First-principles data

Crystal & Symmetry & Method & Volume per atom [Å³/atom] \\
\hline
Sn2InAg4Sb & #25 & r2SCAN+rVV10 & 22 \\